Simulation summary

Compound; System; Method; Remark; Result
Ni(dmap)2 adsorbed on Al/Ni-terminated NiAl(110) precovered with 11.0 H per nm²; 1.64 nm² cell, dmap: 1-dimethylamino-2-propoxide; r2SCAN+rVV10//rev-vdW-DF2; the same calculation in rev-vdW-DF2 missed its lab check on clean surfaces; "adsorbate binding energy (negative = attractive) -2.32 eV; E_ads − E_ads(clean surface), positive if weaker 0.18 eV"
Ru(dmpd)2 adsorbed on Ru(10-15) precovered with 5.9 NH per nm²; 1.69 nm² cell, dmpd: 2,4-dimethylpentadienyl; optB88-vdW//rev-vdW-DF2; "the same calculation in rev-vdW-DF2 missed its lab check on clean surfaces; the layer rearranges into a higher form than its reference, and a lower one may exist; the search may have missed a lower arrangement of the layer"; adsorbate binding energy (negative = attractive) -1.72 eV